DFT results

Pd<sub>6</sub>VSb [#123], neutral C<sub>i</sub> center, 32-atom cell by r2SCAN+D3(BJ)-ATM → electronic DOS in a window of about ±0.4 eV centered on the Fermi energy 0.622 states/eV per atom, spin polarization around the Fermi energy 32.34 %, net spin magnetization integrated over the cell 6.58 μB, highest spin moment of any atom 1.955 μB
Zn<sub>3</sub>Cd<sub>2</sub>Mg<sub>3</sub>S<sub>8</sub> [#6], In<sub>Mg</sub> center (site 3 of 3), 1 in 6 by r2SCAN → unit-cell parameter a 6.913 angstrom, unit-cell edge length b 3.981 angstrom, c lattice constant 13.12 angstrom, mean dopant-site bond length (CN = 4) 2.609 angstrom, relative variation of the volume per atom 1.875 %